Simulation summary

rhombohedral Cs<sub>2</sub>ZnSeSO<sub>6</sub> (R-3m, no. 166), (0001) in-plane biaxial strain of +0.5% / GGA-PBEsol / volume: 17 Å³ per atom
tetragonal Sr<sub>2</sub>HfTiO<sub>6</sub> (P4/mmm, no. 123), +1.5% uniaxial strain parallel to [100] / GGA-PBEsol / volume: 13 Å³ per atom
Ta4BC (I422) / GGA-PBEsol / volume: 13 Å³ per atom
trigonal NbTi<sub>2</sub>W<sub>3</sub>N<sub>6</sub> (P3m1, no. 156), at 2.5 GPa / MACE-MPA-0 (machine-learned potential) / volume: 10 Å³ per atom
trigonal GaAl<sub>2</sub>PAs<sub>2</sub> (P3m1, no. 156) / GFN1-xTB (tight binding) / volume: 22 Å³ per atom
monoclinic Pt<sub>2</sub>Co<sub>2</sub>SiPd<sub>3</sub> (Pm, no. 6) / GGA-PBEsol / volume: 13 Å³ per atom
NbWMo2Se8 (Imm2) / GFN1-xTB (tight binding) / volume: 19 Å³ per atom
TaCu (R-3m) / EAM (force field) / volume: 14 Å³ per atom
Ge₂Sb₂SeSTe₃ (Cm, monoclinic), at 2 GPa / PET-MAD-S 1.6 (machine-learned potential) / volume: 28 Å³ per atom
HfZrTi2NbN5 (Imm2), +1% uniaxial strain along [010] / r²SCAN / volume: 11 Å³ per atom
WNbMo2 (P2/m) / GGA-PBEsol / volume: 16 Å³ per atom
Hg3Bi2 (P-3m1) / GGA-PBE / volume: 30 Å³ per atom
tetragonal W<sub>3</sub>MoO<sub>12</sub> (P4, no. 75) / PET-MAD-S 1.6 (machine-learned potential) / volume: 14 Å³ per atom
tetragonal BaSrHf₂O₆ (P4/mmm), -2% (001) biaxial strain / GGA-PBE / volume: 14 Å³ per atom
rhombohedral Hf<sub>3</sub>Ge<sub>3</sub>N<sub>8</sub> (R3, no. 146) / PET-OMat-S (machine-learned potential) / volume: 14 Å³ per atom
monoclinic Ge<sub>3</sub>Sb<sub>2</sub>Se<sub>3</sub>Te<sub>3</sub> (C2/m, no. 12), (001) in-plane biaxial strain of +2.4% / LDA / volume: 27 Å³ per atom